According to HSE06, In2S (space group P21/m, monoclinic) has a density of states N(E) averaged over approximately EF ± 0.4 eV of 0.175 states/eV per atom.

According to r²SCAN, Mg at a substitutional site (Mg_{Ni}) in fcc Ni (on 1 of 27 sublattice sites) has a density of states N(E) averaged over approximately EF ± 0.4 eV of 1.152 states/eV per atom, a spin polarization near the Fermi level of -72.06 %, a M_tot per cell of 16.75 μB and a maximum spin magnetic moment on a single atom of 0.707 μB.

According to HSE06, Cu-site Pd (Pd_{Cu}) in AuCuSn (space group I4/mmm, tetragonal) (on 1 of 10 sublattice sites) has a density of states N(E) averaged over approximately EF ± 0.4 eV of 0.256 states/eV per atom.

At the r²SCAN level, a neutral Ni-on-Si antisite (next to 3 Ni, 1 Ru and 6 Si) in RuPtNi2Si8 (space group P-1) (36-atom cell) shows a density of states N(E) averaged over approximately EF ± 0.4 eV of 0.276 states/eV per atom.

At the r²SCAN level, W-site Fe (Fe_{W}) in Al5NbTiW (space group P4/mmm, tetragonal) (on 1 of 4 sublattice sites) shows a density of states N(E) averaged over approximately EF ± 0.4 eV of 0.433 states/eV per atom, a spin polarization near the Fermi level of -1.35 %, a M_tot per cell of 3.971 μB and a maximum spin magnetic moment on a single atom of 3.032 μB.

According to HSE06, MgNi8Sc3 (space group Cm, monoclinic) has a density of states N(E) averaged over approximately EF ± 0.4 eV of 0.502 states/eV per atom.

At the r²SCAN level, Pd4SeS7 (space group R3) shows a density of states N(E) averaged over approximately EF ± 0.4 eV of 0.567 states/eV per atom.

At the WC level, Sr3ZrFe2O9 (space group P-3m1) shows a density of states N(E) averaged over approximately EF ± 0.4 eV of 0.249 states/eV per atom, a spin polarization near the Fermi level of -16.31 % and a maximum spin magnetic moment on a single atom of 2.846 μB.

According to AM05, Mo-site Co (Co_{Mo}) in MoNi3 (space group P63/mmc, hexagonal) (on 1 of 6 sublattice sites) has a density of states N(E) averaged over approximately EF ± 0.4 eV of 1.031 states/eV per atom, a spin polarization near the Fermi level of -14.12 %, a M_tot per cell of 2.709 μB and a maximum spin magnetic moment on a single atom of 1.746 μB.

According to v2-sregTM, Mo7Ti (space group P2/m, monoclinic) has a density of states N(E) averaged over approximately EF ± 0.4 eV of 0.606 states/eV per atom.

At the r²SCAN level, Ga-site Sn (Sn_{Ga}) in C2GaTa4Zn (space group P-6m2, hexagonal) (on 1 of 4 sublattice sites) shows a density of states N(E) averaged over approximately EF ± 0.4 eV of 0.370 states/eV per atom.

According to PBEsol, Co7Ni2Pd3 (space group Amm2, orthorhombic) has a density of states N(E) averaged over approximately EF ± 0.4 eV of 0.992 states/eV per atom, a spin polarization near the Fermi level of -63.99 % and a maximum spin magnetic moment on a single atom of 1.809 μB.